Within HSE06, a Sb-on-Ga antisite defect (SbGa) in zinc-blende GaSb (charge-state-specific ground-state geometry) (remark: not checked against measurements) is found to have a change in formation energy at a hydrostatic volume change of -1.5% (charge 0) of 122 meV, a change in formation energy at -2% biaxial strain in the (001) plane (charge 0) of 164 meV, a change in formation energy at -1% strain under uniaxial stress along [110] (charge 0) of 35 meV and a change in formation energy at +1% strain under uniaxial stress along [110] (charge 0) of -57 meV.

Within r2SCAN, ZnTe [F-43m] (sheared along [-1-12] on (111), cell otherwise free to relax) is found to have a distance between the Zn-Te neighbours that the load stretches most (at 0% shear strain) of 2.648 Å, a distance between the Zn-Te neighbours that the load stretches most (at 1.4% shear strain) of 2.648 Å, a distance between the Zn-Te neighbours that the load stretches most (at 3.5% shear strain) of 2.650 Å, a distance between the Zn-Te neighbours that the load stretches most (at 7% shear strain) of 2.654 Å, a distance between the Zn-Te neighbours that the load stretches most (at 10.5% shear strain) of 2.663 Å and a distance between the Zn-Te neighbours that the load stretches most (at 14% shear strain) of 2.676 Å.

Within r2SCAN+rVV10, wurtzite AlN with Mg on 18.8% of the cation sites and compensating vacancies on 6.25% of the N sites (stress-free, one quasi-random Al39Mg9N45 cell, uniform polarization reversal through the layered hexagonal structure) is found to have a volume per cation site (at the transition state) of 20.65 Å³, a c/a ratio (at the transition state) of 1.323 and a calculated band gap (at the transition state) of 0.73 eV.

the reaction Al(CH3)2Cl* → Al(CH3)Cl* + CH3* on Al/Ni-terminated NiAl(110) precovered with 3.2 PF3 per nm² (cell cross-section 0.94 nm^2) was studied in r2SCAN+rVV10//rev-vdW-DF2 (remark: the same calculation in rev-vdW-DF2 missed its lab check on clean surfaces' barriers; it may split as it lands), where its activation barrier from the adsorbed reactant equals 0.22 eV.

fluorine interstitial close to the amorphous Al2O3/amorphous InGaZnO4 interface (0.2 Å into the amorphous Al2O3 from interface 1, bonded to 2 Al at charge +1, bonded to 3 Al at charge -1, Fermi level at the VBM of amorphous InGaZnO4, against F2 molecules) was studied in HSE06 (remark: one site in one model; includes a wider rearrangement of the stack; not checked against measurements), where its formation energy (charge 0) equals -0.84 eV.

Within RPBE ΔSCF on r2SCAN+rVV10 geometries, a C atom (in C6H18N3Ti; bonded to 3 H and N; one of 6 alike) of the adsorbed product of the step Ti(NMe2)4 → Ti(NMe2)3* + NMe2* on uncovered (111) face of nickel (adsorption density 1.20 nm⁻²) (remark: its lab check passed, but had no case like this; the product may have lower forms; the hole is probably overscreened in this small cell; a charge-transfer final state, so the main line may lie higher) is found to have a core-level C 1s binding energy (from the Fermi level, calibrated to one measured line) of 285.99 eV.

A surface N atom (bonded to 5 Ta, and to Si of the adsorbate; 0.6 Å below the adsorbate-free surface's top heavy atom) beside intact adsorbed SiH2(NEt2)2 on clean c-TaN(100) with a distorted structure (adsorption density 0.65 nm⁻²) was studied in RPBE ΔSCF on r2SCAN+rVV10 geometries (remark: its lab check passed, but had no case like this; the thin slab distorts; the surface is metastable, as it has a lower form; the slab is probably too thin, so it may be 0.4 eV off), where its core-level N 1s binding energy (from the Fermi level, calibrated to one measured line) equals 397.98 eV and its core-level N 1s binding-energy shift (relative to the substrate's own line) equals -0.47 eV.

Within r2SCAN, one additional N atom incorporated in an amorphous W64B20N16 matrix (single supercell, most stable site, W neighbour distances 2.00, 2.05, 2.12, 2.13, 2.23 Å) (remark: a learned potential made the glass) is found to have a Bader charge of N of -1.51 e, a rough partial volume of N of 7.1 Å³ and a largest displacement of a host atom (one of W) of 0.33 Å.